{"formula": "zinc-blende carborundum", "case": "Pb at the Si position (Pb_Si), neutral", "xc": "PBEsol (partly with r2SCAN force constants) + T-matrix and Boltzmann transport", "remark": "the same calculation in r2SCAN missed its lab check; rough, as it's largely extrapolated to long waves; from a small supercell, whose images affect the defect strongly", "lattice thermal conductivity (LTC) with 1 × 10^21 defects/cm^3 at T = 300 K [W m⁻¹ K⁻¹]": 43.0}